isolated B atom adsorbed on the basal plane of single-layer 1T-SnS2 by HSE06+D3(BJ)//r2SCAN+rVV10 (remark: not checked against measurements; may depend on the cell and k-mesh) → adsorption energy from the free atom (negative if bound) -5.104 eV
α-quartz SiO2(0001) with 9.7 nm⁻² of geminal silanols and 0.7 nm⁻² of added HF, recoil ejection of H2O from the surface, 0.7894 eV recoil of H2O as a whole along the outward surface normal, no covalent bonds to the surface, O 0.68 Å below the highest atom, 1.44 nm² cell, 0 K, single trajectory by r2SCAN molecular dynamics (remark: may be off, as the trajectory didn't conserve energy well) → largest displacement in the slab (as the H2O comes clear) 0.35 Å
Ta2AlC [P63/mmc], Sb diffusion by exchange with a vacancy, Al-site substitutional–vacancy pair, vacancy also on the Al site by optB86b-vdW on r2SCAN geometries (remark: not checked against measurements; activation energies built on it missed their lab check) → migration barrier (within the (001) plane) 0.70 eV, top of the highest hop in which the guest moves (above the lowest guest-vacancy pair) 0.53 eV
cubic GaP, Hf atom occupying a Ga lattice site, charge -1, spin 1, about C3v symmetry, nucleus: Ga with 4 P at 2.34 to 2.37 Å, 3.89 Å from the atom with the most spin, mean of 6 alike by DD-PBE0 on HSE06 geometries (remark: the isotropic part lacks core polarization) → isotropic ⁶⁹Ga hyperfine coupling a 158 MHz, axial ⁶⁹Ga hyperfine coupling b (A∥ = a + 2b) 2.05 MHz
polar orthorhombic (Pca21) ZrO2 with La on 6.25% of the cation sites and Ta on 6.25% of the cation sites, (001) film at +2% biaxial strain, one quasi-random Zr28La2Ta2O64 cell, lowest unconstrained path found for polarization reversal in 32 formula units by r²SCAN (remark: not checked against measurements; the path passes a structure below both polar states; its saddle is one of uniform reversal) → switching barrier 0.2 meV per formula unit
F at the Al Σ3 (111)[1-10] symmetric tilt GB (fcc), solute coverage of one atom per 0.83 nm² by RPBE (remark: the same calculation in r2SCAN missed its lab check) → segregation energy from its most stable form, off the lattice sites beside an empty Al site, in bulk Al (negative if bound) (most stable site) -0.04 eV
fluorinated wurtzite ZnO(0001), with 5.6 bridging F per nm², Si atom (in C3H9Si; bonded to 3 C, and to F of the surface) of reacted SiMe3Cl (split into C3H9FSi (with F from the slab, with no bond to the surface) and Cl (on Zn)), areal coverage of 0.92 per square nanometer by r2SCAN+rVV10 (remark: the slab has an unscreened polarization field; other products may be lower) → shortest bond length Si-C 1.85 Å, longest bond length Si-C 1.86 Å, bond length Si-F (to the surface) 1.66 Å, height above the adsorbate-free surface's top heavy atom 2.2 Å
TiAl [P4/mmm], Ar at a vacancy trap on the Al sublattice by PBEsol on rescaled r2SCAN geometries (remark: not checked against measurements; run without spin, though r2SCAN would give the crystal moments) → log10 of the vacancies per host atom needed to trap half of the Ar (100 °C) -59.3, log10 of the vacancies per host atom needed to trap half of the Ar (400 °C) -33.2, log10 of the vacancies per host atom needed to trap half of the Ar (800 °C) -21.1
C54-TiSi2(111) surface step SiH2Cl2(a) → SiHCl2(a) + H(a) (Si-terminated, 3.7 N(CH3)2/nm² preadsorbed), periodic surface cell of 1.36 square nanometres by RPBE//rev-vdW-DF2 (remark: the layer rearranges into a higher form than its reference, and a lower one may exist; any barrier to entering the layer is left out) → energy of the transition state relative to the gas-phase reactant 1.62 eV
4H-SiC, Al atom occupying a Si lattice site adjacent to an As atom occupying a Si lattice site, 4H polytype, charge 0, on the Si site with 4 C at 1.89 to 1.90 Å and the Si site with 4 C at 1.88 to 1.89 Å, atom: Al with 4 C at 1.97 to 1.99 Å, part of the defect by PBEsol ΔSCF on r2SCAN geometries (remark: such values missed their lab check, which had only other elements) → core-level Al 2p binding-energy shift (relative to Al on Si's site at charge -1) 0.41 eV
InGaZnO4 (amorphous, surface OH: 6.9 nm⁻²), band of the Ga-O stretch of OH bonded to Ga (one mode per cell) at the reacting site before the step O-AlCl2* + H2O → O-AlCl(OH)* + HCl (earlier: AlCl3 monomer binds at O-H and loses Cl as HCl), slab model with a cell area of 1.2 nm² by rev-vdW-DF2 (remark: not checked against measurements; one small patch, and a learned potential made the glass) → infrared intensity (per cell, field normal to the surface) 5.9 km/mol
amorphous indium gallium oxide with an atomic In:Ga ratio of 1:5, O atom (bonded to 3 Ga; 3.64 Å from the defect) at an O vacancy (charge 0; the missing O was bonded to 3 Ga; nearest metals Ga at 1.9 Å, Ga at 2.2 Å, Ga at 2.4 Å, Ga at 2.6 Å and Ga at 3.9 Å) by HSE06 on r2SCAN geometries (remark: such values missed their lab check; a learned potential made the glass; the sign means little, as η is near 1) → quadrupole coupling C_Q of ¹⁷O 4.44 MHz
(CH3)2NNH2 on the Ir(111) surface at a hexafluoroacetylacetonate precoverage of 1.9 nm⁻², 1.61 nm² cell, hfac: hexafluoroacetylacetonate by rev-vdW-DF2 (remark: this method missed its lab check on clean surfaces) → adsorption energy (negative if bound) -2.20 eV
amorphous multicomponent oxide with In, Ga and Zn cations in a mole ratio of 2:3:1, O atom (bonded to 2 In and 1 Ga; 2.75 Å from the defect) at interstitial H (charge -1; as H on metal; nearest metals In at 1.8 Å, Zn at 1.9 Å, Ga at 2.3 Å, In at 2.6 Å and In at 3.5 Å) by HSE06 on r2SCAN geometries (remark: such values missed their lab check; a learned potential made the glass; usually not the lowest form at this charge; includes a lasting rearrangement of the glass) → quadrupole coupling C_Q of ¹⁷O 4.09 MHz
HfZrO4 [Pc], N on O's site next to Ta on Hf's site, an ordered alloy, in its lowest form at each charge by DD-r2SCAN (remark: not checked against measurements) → transition level above valence band (0/-1) 5.39 eV, pressure coefficient of the transition level's height above the valence band (0/-1) 20 meV/GPa, pressure coefficient of the transition level's depth below the conduction band (0/-1) -7 meV/GPa
(Li, Hf)-codoped w-AlN with Li on 2.08% and Hf on 4.17% of cation sites, cell relaxed to zero stress, single Al45Hf2LiN48 SQS, all units switched together via the layered hexagonal phase by r2SCAN+rVV10 → mean travel of the anions relative to the cations 1.164 Å, effective charge of an anion over its travel -2.97 e
AuAl2 [Fm-3m], freestanding (110) thin film (t = 0.42 nm), 2-layer slab by r²SCAN (remark: not checked against measurements) → excess energy over the bulk crystal (0 K) 0.667 eV/atom, excess energy per nominal surface area (0 K) 1.26 J/m²
HCHO* dissociation to HCO* + H* on Br/Mo(110) with 6.2 Br atoms/nm², periodic surface cell of 1.12 square nanometres by r2SCAN+rVV10//rev-vdW-DF2 (remark: the same calculation in rev-vdW-DF2 missed its lab check on clean surfaces' barriers; any barrier to entering the layer is left out) → energy of the transition state relative to the gas-phase reactant -1.66 eV
Ti45N30O25 (amorphous), melt-quenched, frozen ions by PBEsol + Kubo-Greenwood (remark: the same calculation in r2SCAN missed its lab check on glasses; the true value may be far higher, owing to localization; a learned potential made the glass) → residual resistivity 325 μΩ cm
monolayer WSe2, etch step ClF3(g) → ClF2 (near the surface, with no covalent bond to it) + F (on 1 Se), where the ClF2 is held as an anion (ClF3 breaking its Cl-F bond), lateral cell size: 1.51 nm² by HSE06-D3(BJ)//r2SCAN+rVV10 (remark: not checked against measurements; its electronic state is in doubt) → activation barrier (from the adsorbed state) 0.45 eV, transition-state energy (relative to the separated reactants) 0.09 eV, reverse barrier 0.68 eV
aminated m-HfO2(001) (3.8 μ-NH2 nm⁻², 3.8 μ-OH nm⁻²), C atom (in C4F5; bonded to 2 F and C; C-F 1.32 to 1.33 Å, C-C 1.34 Å) of reacted hexafluorobutadiene (split into C4F5 (on O) and F (on Hf)), areal coverage of 0.95 per square nanometer by HSE06 ΔSCF on r2SCAN+rVV10 geometries (remark: not checked against measurements; the surface is metastable, as it has a lower form; other products may be lower) → core-level C 1s binding-energy shift (relative to C bonded to 2 F and C in gaseous C4F6) -2.94 eV
free-standing TiO2(110) thin film (rutile, P42/mnm, 6 cation layers), (2×1) slab cell, clean, 1 Ba-for-Ti substitution and 1 V_O per 38 Å² surface unit cell, dopants in the surface cation plane by one-shot HSE06 on r2SCAN+rVV10 orbitals and geometries (remark: not checked against measurements; one-shot gaps come out too wide in this compound; the k-mesh can miss a band edge) → electron affinity (face near the dopants) 3.24 eV, electron affinity (far face) 4.52 eV, computed band gap (counting any surface states) 3.8 eV
Ti-doped polar orthorhombic HfO2 (Pca2₁) with Ti on 12.5% of cation sites, film orientation (001), biaxial strain +2%, one Hf28Ti4O64 SQS, switching path: uniform, via Pbcm, oxygen through the cation planes by r2SCAN+rVV10 (remark: not checked against measurements) → switching barrier 158.5 meV per formula unit, energy of the reversed state relative to the start, with the dopants left in place 0.3 meV per formula unit, spontaneous polarization (half the charge switched along c) 79.2 μC/cm²
clean AlN(000-1)-(2×2) with Al adatoms, reaction C3H8(g) → CH(CH3)2* + H* (dissociative adsorption; CH(CH3)2 goes to the Al adatom and H to the N rest atom) at an adatom and the nearest rest atom (bare Al and bare N), 1.00 nm² simulation cell by transition-state theory on rev-vdW-DF2//r2SCAN+rVV10 (remark: r2SCAN+rVV10 missed its lab check on barriers) → log10 of the rate of crossing the barrier in s⁻¹ (from the gas at 1 Torr, per free site, 1100 °C) 0.1, log10 of the rate of crossing the barrier in s⁻¹ (from the gas at 1 Torr, per free site, 1350 °C) 0.5, log10 of the rate of crossing the barrier in s⁻¹ (from the gas at 1 Torr, per free site, 1600 °C) 0.8, log10 of the rate constant of crossing the barrier in s⁻¹ (from the adsorbed state, 1100 °C) 9.4, log10 of the rate constant of crossing the barrier in s⁻¹ (from the adsorbed state, 1350 °C) 9.9, log10 of the rate constant of crossing the barrier in s⁻¹ (from the adsorbed state, 1600 °C) 10.3
clean Cu2O(111), reaction Cu* + BBr3(g) → [1 B in Cu's place, with 2 Br adsorbed]* + CuBr(g) at a top Cu atom (originally bonded to 1 O), in-plane supercell area: 1.24 nm2 by r2SCAN+rVV10 (remark: not checked against measurements; another spin state is close in energy; its electronic state is in doubt) → reaction energy of the conversion -2.77 eV
La2O3(0001) (hexagonal phase, clean surface), C atom (bonded to O and 2 C, and to O of the surface) of intact adsorbed acetylacetone (enol), areal coverage of 0.83 per square nanometer by r2SCAN ΔSCF on r2SCAN+rVV10 geometries (remark: not checked against measurements; at best metastable, as a reacted form is lower) → initial-state part of the C 1s shift (relative to C bonded to O and 2 C in gaseous Hacac, 1.31, 1.38 and 1.49 Å from its heavy neighbours) 0.46 eV
MoS2 [P63/mmc], 2H polytype, pure shear stress on the (10-10) plane in the [-12-10] direction by r2SCAN+rVV10 → stiffness of the softest long-wavelength acoustic wave (at 10.5% shear strain) 3.7 GPa, stiffness of the softest long-wavelength acoustic wave (at 14% shear strain) 0.5 GPa
ReCl5 + H2O2 → Re(OOH)Cl4 + HCl protolysis transition state in the gas phase, S = 1 pathway by ωB97X-D3(BJ) → Re-Cl distance (breaking bond) 2.55 Å, Re-Cl Mayer bond order (breaking bond) 0.53, H-O distance (breaking bond) 1.35 Å, H-O Mayer bond order (breaking bond) 0.28, Re-O distance (forming bond) 1.97 Å, Re-O Mayer bond order (forming bond) 0.88
β-Si3N4(10-10) with 4.5 NH2 and 4.5 NH per nm², etch step (*N)2Si(OH)2 + H2O(g) → (*N)Si(OH)3 + *NH (H2O breaking the Si-N back bond; once the site has reacted with 1 H2O), 1.32 nm² cell by transition-state theory on HSE06-D3(BJ)//r2SCAN+rVV10 with a CCSD(T) cluster correction (remark: r2SCAN+rVV10 missed its lab check on barriers; a lower path may exist) → log10 of the rate of crossing the barrier in s⁻¹ (from the gas at 1 Torr, per free site, 25 °C) -29.9, log10 of the rate of crossing the barrier in s⁻¹ (from the gas at 1 Torr, per free site, 250 °C) -16.3, log10 of the rate of crossing the barrier in s⁻¹ (from the gas at 1 Torr, per free site, 600 °C) -8.9, log10 of the rate constant of crossing the barrier in s⁻¹ (from the adsorbed state, 25 °C) -29.0, log10 of the rate constant of crossing the barrier in s⁻¹ (from the adsorbed state, 250 °C) -11.5, log10 of the rate constant of crossing the barrier in s⁻¹ (from the adsorbed state, 600 °C) -2.2
rutile TiO2 [P42/mnm], W atom occupying a Ti lattice site, total magnetic moment 1 μB for q = +1 and 2 μB for q = 0 by HISS (remark: depends on the cell's size; this method missed its lab check) → transition level above valence band (+1/0) 3.38 eV, transition level below conduction band (+1/0) 0.78 eV
amorphous indium gallium oxide with an atomic In:Ga ratio of 2:1, In atom (bonded to 5 O; 2.82 Å from the defect) at an O vacancy (charge +2; the missing O was bonded to 4 In; nearest metals In at 2.3 Å, In at 2.4 Å, In at 2.5 Å, In at 2.8 Å and In at 3.0 Å) by r²SCAN (remark: not checked against measurements; a learned potential made the glass; without the cell's charged background, about 0.2 eV higher per unit of positive charge; with the core hole its sign may differ) → initial-state In 1s binding-energy shift (relative to its element's mean in the defect-free film) 0.33 eV, initial-state In 1s binding-energy shift (relative to the same atom without the defect) 0.12 eV
amorphous multicomponent oxide with In, Ga and Zn cations in a mole ratio of 1:3:2, Ga atom (bonded to 4 O; 3.10 Å from the defect) at interstitial H (charge -1; as H on metal; nearest metals Ga at 1.8 Å, In at 1.9 Å, Ga at 3.1 Å, Ga at 3.3 Å and Ga at 3.3 Å) by r²SCAN (remark: such values missed their lab check; a learned potential made the glass; usually not the lowest form at this charge; includes a lasting rearrangement of the glass) → quadrupole coupling C_Q of ⁷¹Ga -23.2 MHz, field-gradient asymmetry η 0.64